With PBEsol, we obtain for Zn6Sn (R-3m) a mean density of states in a window of roughly ±0.2 eV centred on EF of 0.293 states/eV per atom.

With HSE06, we obtain for Ni1 Pd1 Pt2 Zr4 (Pm, monoclinic) ((001) in-plane biaxial strain of -0.8%) a calculated electronic band gap of 0.00 eV.

Calculations on Co1 Mn3 Nb2 (R-3m, rhombohedral) with LDA (remark: doubtful: it includes the strain energy of another functional's geometry) yield a ΔHf of -0.23 eV/atom.

With WC, we obtain for Ge5C3 (P-4m2) a mean density of states in a window of roughly ±0.2 eV centred on EF of 0.248 states/eV per atom.